Simulation summary

M'-type LuTaO4, -1.5% biaxial strain in the (010) plane / PET-MAD-S 1.6+D3(BJ) (machine-learned potential) / energy relative to the unstrained cell 6.153 meV/atom / mean in-plane stress, positive in tension -5.747 GPa
tetragonal Mn-Fe-Ga compound MnFe5Ga4 (space group P4/mmm), +1.12% shear strain between [100] and [001] / SevenNet-l3i5 (machine-learned potential) / energy relative to the unstrained cell 0.433 meV/atom / shear stress 0.994 GPa
orthorhombic Zr2Ti4GeAs2 (space group Amm2), +2% biaxial strain in the (001) plane / PBEsol / energy relative to the unstrained cell 7.708 meV/atom / mean in-plane stress, positive in tension 4.040 GPa
orthorhombic Zr3Co4Si4 (zirconium cobalt silicide) (space group Immm), -2.4% biaxial strain in the (001) plane, other dimensions held / PET-MAD-S 1.6 (machine-learned potential) / energy relative to the unstrained cell 21.44 meV/atom / mean in-plane stress, positive in tension -10.89 GPa
monoclinic WTiSn2Se8 (tungsten titanium tin selenide) (space group C2/m), +1% biaxial strain in the (001) plane, other dimensions held / PBEsol / energy relative to the unstrained cell 0.962 meV/atom / mean in-plane stress, positive in tension 0.656 GPa
orthorhombic CsLaCdTe3 (cesium lanthanum cadmium telluride) (space group Cmcm), +0.75% uniaxial strain along [100] / r²SCAN / energy relative to the unstrained cell 0.240 meV/atom / uniaxial stress, positive in tension 0.281 GPa
rhombohedral MgAl10O16 (magnesium aluminum oxide) (space group R3m), +1.6% uniaxial strain along [1-100] / rigid-ion Morse (force field) / energy relative to the unstrained cell 1.970 meV/atom / uniaxial stress, positive in tension 4.382 GPa
trigonal HfSnSe4 (hafnium tin selenide) (space group P-3m1), +2% biaxial strain in the (0001) plane / r2SCAN+D3(BJ) / energy relative to the unstrained cell 8.667 meV/atom / mean in-plane stress, positive in tension 2.645 GPa